r²SCAN+rVV10 predicts that tetragonal La2SrTe4 in I-42d has a gap slope with pressure of -32.8 meV/GPa, a computed gap slope with log volume of 1.58 eV, a computed least direct gap slope with log volume of 1.31 eV and a hydrostatic bulk modulus of 48.2 GPa.
r²SCAN gives monoclinic SnAg2BaF8 in P2/m a gap slope with pressure of -18.9 meV/GPa, a computed gap slope with log volume of 0.66 eV, a computed least direct gap slope with log volume of 0.66 eV and a hydrostatic bulk modulus of 34.9 GPa.
r²SCAN predicts that hexagonal PdBaNaH3 in P6_3/mmc has a gap slope with pressure of 27.6 meV/GPa, a computed gap slope with log volume of -1.06 eV, a computed least direct gap slope with log volume of -1.34 eV and a hydrostatic bulk modulus of 38.3 GPa.
r²SCAN predicts that Sr2AlNbO6 in Fm-3m has a gap slope with pressure of 10.3 meV/GPa, a computed gap slope with log volume of -1.91 eV, a computed least direct gap slope with log volume of -1.91 eV and a hydrostatic bulk modulus of 185 GPa.
r²SCAN+rVV10 predicts that beta-BiI has a gap slope with pressure of -45.0 meV/GPa, a computed gap slope with log volume of 0.71 eV, a computed least direct gap slope with log volume of 0.55 eV and a hydrostatic bulk modulus of 15.8 GPa.
r²SCAN+rVV10 predicts that triclinic C14H9LaN2O10 in P-1 has a gap slope with pressure of -89.3 meV/GPa, a computed gap slope with log volume of 1.74 eV, a computed least direct gap slope with log volume of 1.15 eV and a hydrostatic bulk modulus of 19.5 GPa.
r²SCAN+U gives hexagonal SnCo3O8 in P6_3mc a gap slope with pressure of -9.8 meV/GPa, a computed gap slope with log volume of 1.47 eV, a computed least direct gap slope with log volume of 1.52 eV, a log moment slope with log volume of 0.81 and a hydrostatic bulk modulus of 150 GPa.
r²SCAN+U predicts that monoclinic Ni6OF11 in Cm has a gap slope with pressure of -34.3 meV/GPa, a computed gap slope with log volume of 4.22 eV, a log moment slope with log volume of 0.05 and a hydrostatic bulk modulus of 123 GPa.
r²SCAN predicts that monoclinic Al2CaO4 in P2_1/m has a gap slope with pressure of 16.1 meV/GPa, a computed gap slope with log volume of -2.70 eV, a computed least direct gap slope with log volume of -8.33 eV and a hydrostatic bulk modulus of 168 GPa.
r²SCAN+rVV10 predicts that orthorhombic Sn2ZnNa2S6 in Fdd2 has a gap slope with pressure of 36.2 meV/GPa, a computed gap slope with log volume of -1.01 eV, a computed least direct gap slope with log volume of -1.01 eV and a hydrostatic bulk modulus of 27.8 GPa.
r²SCAN+U predicts that ZnCrTi(PO4)3 in R3c has a gap slope with pressure of -4.2 meV/GPa, a computed gap slope with log volume of 0.63 eV, a computed least direct gap slope with log volume of 0.27 eV, a log moment slope with log volume of 0.07 and a hydrostatic bulk modulus of 150 GPa.
r²SCAN+U predicts that La2AlVO6 in P21/c has a gap slope with pressure of -12.2 meV/GPa, a computed gap slope with log volume of 2.27 eV, a computed least direct gap slope with log volume of 2.27 eV, a log moment slope with log volume of 0.20 and a hydrostatic bulk modulus of 186 GPa.